DFT results

## clean wz-ZnO(10-10) surface, surface Zn atom (bonded to 3 O, and to F of the adsorbate; level with the adsorbate-free surface's top heavy atom) beside reacted ClF3 (split into ClF2 (on O and Zn) and F (on Zn)), adsorbed at an areal density of 0.75/nm²
HSE06 ΔSCF on r2SCAN+rVV10 geometries results
remark: its lab check passed, but had no case like this; other products may be lower
core-level Zn 2p3/2 binding-energy shift (relative to the substrate's own line): 0.18 eV